r2SCAN gives neptunium(IV) selenite (Np(SeO₃)₂) in No. 14 an enthalpy of formation of -1.77 eV/atom.

r2SCAN predicts that CaSc₂Ni₂ in No. 127 has an enthalpy of formation of -0.18 eV/atom.

r2SCAN gives Co₂NiIr in No. 119 an enthalpy of formation of -0.01 eV/atom.

r2SCAN predicts that Ca₂AuGa₃ in No. 8 has an enthalpy of formation of -0.68 eV/atom.

r²SCAN+rVV10 predicts that CsGdTeSe in No. 186 has an enthalpy of formation of -1.82 eV/atom.

r²SCAN+rVV10 predicts that Sr₄BiPI₂ in No. 10 has an enthalpy of formation of -1.55 eV/atom.

r2SCAN predicts that NiBiSb in No. 31 has an enthalpy of formation of -0.09 eV/atom.

r2SCAN gives ScFeGa in Amm2 an enthalpy of formation of -0.42 eV/atom.

r2SCAN gives Mg₄NiIrIn₂ in No. 187 an enthalpy of formation of -0.27 eV/atom.

r2SCAN predicts that HfTa₅B₄ in No. 83 has an enthalpy of formation of -0.66 eV/atom.

r2SCAN gives Mn₃AsN in No. 140 an enthalpy of formation of -0.48 eV/atom.

r2SCAN predicts that CaPd₃Sb₂ in No. 12 has an enthalpy of formation of -0.71 eV/atom.